Calculated properties

compound & symmetry & theory & volume magnetization μ_0M [T] & spin polarisation at the Fermi level [%] \\
\hline
orthorhombic Y2Cu2Zn & Immm, #71 & r2SCAN & 0.044 & 27 \\